Task: estimate the DFT-r2SCAN result for Cs2RbHg3F12 (C2).
Answer: energy separation to the next valence band of the same spin 0.00 eV

Task: estimate the r²SCAN+U result for Na2FeH2F8 (C2/m).
Answer: energy separation to the next valence band of the same spin 0.88 eV and energy distance to the opposite-spin VBM 0.79 eV

Q: What does r²SCAN+U give for Cs2F6KW (No. 166)?
A: The energy separation to the next valence band of the same spin is 0.11 eV.

Task: estimate the DFT-r2SCAN result for Na3NiCr3S8 (R-3m).
Answer: energy separation to the next valence band of the same spin 0.00 eV

Q: What does r²SCAN+rVV10 give for K3USn2S6 (C2/m)?
A: The energy separation to the next valence band of the same spin is 0.11 eV.

Task: estimate the r²SCAN+U result for MgZnV4O10 (Amm2).
Answer: energy separation to the next valence band of the same spin 0.07 eV